DFT results

Q: What does one-shot HSE06 on r²SCAN+rVV10 orbitals and geometries give for a free-standing (010) film of 6 cation layers cut from polar orthorhombic (Pca21) HfO2 (polar axis c, with 1 × (O replaced by 2 F) on each face per 26 Å² cell) (remark: not checked against measurements; the k-mesh can miss a band edge)?
A: The electron affinity (from the bulk band edge, mean of both faces) is 3.57 eV.

Task: estimate the r²SCAN+rVV10 result for an unsupported (100) nanosheet comprising 6 cationic layers of m-ZrO<sub>2</sub> (P21/c) (1×2 cell, bare) (remark: not checked against measurements; the k-mesh can miss a band edge).
Answer: electron affinity (from the bulk band edge, mean of both faces) 3.64 eV

Q: What does r²SCAN+rVV10 give for a free-standing (100) film of 6 cation layers cut from β (C2/m) Ga2O3 (indexed on a 12.2 × 3.0 × 5.8 Å cell, 2×1 cell, with 1 H2O taken up on each face per 35 Å² cell) (remark: not checked against measurements; sensitive to the arrangement of H; the k-mesh can miss a band edge)?
A: The electron affinity (from the bulk band edge, mean of both faces) is 3.60 eV.

Q: What does one-shot HSE06 on r²SCAN+rVV10 orbitals and geometries give for an unsupported (011) nanosheet comprising 8 cationic layers of m-Hf<sub>0.5</sub>Zr<sub>0.5</sub>O<sub>2</sub> (P21/c) (Hf and Zr in alternate planes, with 3 × (O replaced by NH) on each face per 38 Å² cell) (remark: not checked against measurements; sensitive to the arrangement of H; the k-mesh can miss a band edge)?
A: The electron affinity (from the bulk band edge, face with the higher vacuum level) is 0.93 eV and the electron affinity (from the bulk band edge, face with the lower vacuum level) is 0.90 eV.

Q: What does one-shot HSE06 on r²SCAN+rVV10 orbitals and geometries give for the 2-cation-layer CeO<sub>2</sub>(100) slab (fluorite, Fm-3m) in vacuum (bare) (remark: not checked against measurements; it may have no barrier to the lower form; one-shot gaps come out too wide in this compound; only metastable; the k-mesh can miss a band edge)?
A: The electron affinity (face with the higher vacuum level) is 2.62 eV, the electron affinity (face with the lower vacuum level) is 2.58 eV and the calculated band gap (counting any surface states) is 4.44 eV.

Q: What does one-shot HSE06 on r²SCAN+rVV10 orbitals and geometries give for an unsupported (010) nanosheet of 7 cation layers taken from the θ polymorph of Al<sub>2</sub>O<sub>3</sub> (C2/m) (indexed on a 11.8 × 2.9 × 5.6 Å cell, bare) (remark: not checked against measurements; it may have no barrier to the lower form; only metastable; the k-mesh can miss a band edge)?
A: The electron affinity (from the bulk band edge, mean of both faces) is 2.49 eV.

Q: What does r²SCAN+rVV10 give for a freestanding anatase-phase (I41/amd) TiO<sub>2</sub> nanosheet with (101) faces and 4 cation layers (2×1 cell, with 2 × (O added as a peroxide) on each face per 39 Å² cell) (remark: not checked against measurements; the k-mesh can miss a band edge)?
A: The electron affinity (from the bulk band edge, mean of both faces) is 5.13 eV.

Q: What does r²SCAN+rVV10 give for a free-standing (110) film of 10 cation layers cut from zinc blende (F-43m) AlN (indexed on a 4.4 × 4.4 × 4.4 Å cell, 2×2 cell, with 3 HF taken up on each face per 54 Å² cell) (remark: not checked against measurements; sensitive to the arrangement of H; the k-mesh can miss a band edge)?
A: The electron affinity (from the bulk band edge, mean of both faces) is 4.11 eV.

Q: What does one-shot HSE06 on r²SCAN+rVV10 orbitals and geometries give for a free-standing (110) film of 8 cation layers cut from zinc blende (F-43m) ZnO (indexed on a 4.5 × 4.5 × 4.5 Å cell, bare) (remark: not checked against measurements; the k-mesh can miss a band edge)?
A: The electron affinity (from the bulk band edge, mean of both faces) is 4.83 eV.